Simulation summary

We ran Stillinger-Weber (force field) on Cd2Hg2SeTe3 in Fmm2 and found that its bulk modulus is 45 GPa. When Nb8Ru3Zn in P4/mmm is calculated with MACE-MPA-0 (machine-learned potential), the bulk modulus is 193 GPa. When Rb2AgCoCl6 in P-3m1 is calculated with DFT (LDA), the bulk modulus is 20 GPa. We ran DFT-r2SCAN on Cu7Tl in Fm-3m and found that its bulk modulus is 137 GPa. When Ag8Ni in I4/mmm is calculated with DFT-PBEsol, the bulk modulus is 127 GPa. When SrLa2Zn3Ag3 in P-62m is calculated with PET-OMat-S (machine-learned potential), the bulk modulus is 45 GPa. When Mo3Hg in Pm-3n is calculated with DFT-PBEsol, the bulk modulus is 242 GPa. When Ba2Lu2O5 in P4/mmm (at a pressure of 20 GPa) is calculated with PET-MAD-S 1.6 (machine-learned potential), the bulk modulus is 177 GPa.